DFT results

- orthorhombic InAu2Ag2Y (space group Imm2): LDA mean Au–neighbor distance (6 nearest neighbors) 2.731 Å